| formula | space group | functional | remark | mixing energy relative to WMoN2 and WAlN2 in the Cm structure [meV atom⁻¹] |
|---|---|---|---|---|
| monoclinic AlMo2N6W3 | #8 | r2SCAN+rVV10 | doubtful: it includes the strain energy of another functional's geometry | -10.21 |